Tc6C2N (space group P-62m) was studied in r²SCAN, where its average volume per atom equals 11 Å^3/atom.
Within r²SCAN, Al2Pd (space group I4/mmm) is found to have an average volume per atom of 15 Å^3/atom.
Within DD-r2SCANH with spin-orbit coupling, Al2CuPN4 (space group I-42m) is found to have a calculated bandgap of 3.6 eV.
Within G₀W₀@r2SCAN, BeHgO2 (space group P21) is found to have a calculated G₀W₀ quasiparticle band gap of 2.98 eV.